Computed values

The reaction Zr-O-H* + SiMe3(NMe2) → Zr-O-SiMe3* + HNMe2 (next cycle's ligand exchange; following O-H* + ZrCl4 → O-ZrCl3* + HCl and then O-ZrCl3* + H2O → O-ZrCl2(OH)* + HCl and then O-ZrCl2(OH)* + H2O → O-ZrCl(OH)2* + HCl and then O-ZrCl(OH)2* + H2O → O-Zr(OH)3* + HCl; the grafted Zr is bonded to one O and one OH of the surface) on α-cristobalite SiO2(101) with a single-silanol density of 4.9 nm⁻² (cell area 1.63 nm²) was studied in r2SCAN+rVV10 (remark: not checked against measurements), where its adsorption energy prior to reaction (negative values indicate binding) equals -0.98 eV, its overall reaction energy ΔE (isolated reactants → isolated products) equals -0.99 eV, its ΔE_rxn (separated reactants → separated products, best site found) equals -1.08 eV, its reaction energy from isolated reactants to adsorbed products (before desorption) equals -1.38 eV and its energy of desorption of the volatile reaction product equals 0.39 eV. The recoil ejection of Hf from the surface of amorphous HfO2 with 2 Cl substituted for each O at 0.8 per nm², from the bare surface (surface-normal outward recoil, Hf with 5 Hf-O / 1 Hf-Cl bonds to the surface, 1.50 Å below the topmost atom, lateral cell 1.19 nm², 0 K) was studied in r2SCAN molecular dynamics (remark: not checked against measurements; may be off, as the trajectory didn't conserve energy well; it passes close to another atom; a learned potential made the glass; from the kinematics of one elastic head-on hit from behind, so not a sputtering threshold), where its binary-collision lower limit on the He ion energy needed for the threshold recoil equals 217 eV, its binary-collision lower limit on the Ne ion energy needed for the threshold recoil equals 51.0 eV, its binary-collision lower limit on the Ar ion energy needed for the threshold recoil equals 31.2 eV, its binary-collision lower limit on the Kr ion energy needed for the threshold recoil equals 21.4 eV, its binary-collision lower limit on the Xe ion energy needed for the threshold recoil equals 19.1 eV and its critical electron-beam energy for recoil ejection equals 834 keV.